Calculated properties

Mn substituting for Nb in NbW2CrP2 (P4mm) (1 in 4) was studied in DFT-PBE, where its substitution energy equals 0.93 eV. Within DFT-PBEsol, a (11-20)-oriented surface of CoNiCu (P3m1) (4.9 Å thick film) is found to have a mean distance to the nearest neighbour of 2.365 Å, a distance between the film's outermost nuclei of 3.662 Å and a shortest distance between two atoms of 2.334 Å. In the lab, CdF2 (Fm-3m) shows a = 5.398 Å (CaF2 type, powder, 303 K, X-ray diffraction) and a density of 6.33 g/cm³ (298 K). Within DFT (LDA), fluorite cadmium(II) fluoride (Fm-3m) is found to have a lattice constant a of 5.291 Å, a density of 6.746 g/cm³, a mean distance to the nearest neighbour of 2.291 Å and a shortest distance between two atoms of 2.291 Å. Within DFT (r2SCAN), Zr2As3P (Pm) is found to have a formation energy of -0.99 eV/atom. In2PSb (R3m) was studied in MS2, where its density of states within about 0.4 eV of the Fermi level equals 0.055 states/eV per atom. Within DFT-PBEsol, a sheet of B6PN5 is found to have a mean in-plane Young's modulus of the sheet of 233.7 N/m. Within DFT-PBEsol, neutral antisite tungsten on the silicon sublattice (W(Si)) in WSiC₂ (P6₃mc) (32 atoms per supercell, pure elements as reference) is found to have a formation energy of 1.54 eV. A neutral O vacancy (site 3 of 3) in CrO3 (Ama2) (32-atom cell, O-rich) was studied in rVV10, where its formation energy equals 2.82 eV.